First-principles data

CH3/F/H-functionalized Si(111) (1/3 coverage each, ε = −1.5%) by DFT (PBEsol) (remark: counted from the hydrogen-terminated face) -> surface stress change Δτ 0.0290 N/m
Si-face 3C-SiC(111) with mixed F/H/NH2 termination (1/3 ML each) under −3% strain by DFT (PBEsol) (remark: counted from the hydrogen-terminated face) -> surface stress change Δτ -0.401 N/m
⅔ OH + ⅓ H on the Si face of 3C-SiC(111) at −3% strain by LDA (remark: counted from the hydrogen-terminated face) -> surface stress change Δτ 0.360 N/m
diamond C(111) (θ_F = ⅔ ML, θ_N = ⅓ ML) under an applied strain of −1% by DFT (PBEsol) (remark: counted from the hydrogen-terminated face) -> surface stress change Δτ 4.16 N/m